compound; symmetry; theory; maximum phonon energy [meV]
Sc2MgIr4In; P4/mmm; PBEsol + SOC; 43